Simulation summary

[HSE06] Bi1 Br1 in C2/m: calculated least direct gap = 0.87 eV, calculated band gap with spin-orbit coupling = 0.12 eV
[HSE06+D3] As1 Br1 Ca2 in R-3m: calculated least direct gap = 2.33 eV, density = 3.64 g/cm³, energy above competing phases = 15 meV/atom